First-principles data

formula  space group  case  functional  result  observed
Ca2ZrGeN4  P2/m, No. 10  at 4 GPa  evGW0@PBEsol  calculated direct gap E_g,dir 1.620 eV  -
ScNb2Al4  I4/mmm  -  MS2  cell volume per atom 17.8 Å3/atom  -
AlNbO4 (aluminum niobate)  Cmmm, No. 65  -1.5% uniaxial strain along [100]  MACE-MPA-0+D3(BJ) (machine-learned potential)  cell volume per atom 10.4 Å3/atom  -
La2Rh4Zn5In  Cmmm  -  DFT (r2SCAN)  D(E) averaged from about 0.4 eV below to about 0.4 eV above E_F 0.526 states/eV per atom; maximum zone-centre phonon frequency ω_max of the modelled cell 251.2 cm⁻¹  -
MgCoSb  F-43m, No. 216  -  DFT (r2SCAN)  cell volume per atom 18.0 Å3/atom  -
Rh2O3(II)-type gallium oxide  -  -  AM05  calculated direct gap E_g,dir 2.783 eV  Ga2O3 (β, C2/m): smallest direct gap 4.9 eV (ARPES)
Ta6ZnGa2Al3  C2, No. 5  -  SevenNet-0 (machine-learned potential)  θ_D from elastic constants 225.7 K  -
ordered Cd0.75Hg0.25TlCl  I-42m, No. 121  -  DFT (r2SCAN)  ΔH_f -0.67 eV atom⁻¹  -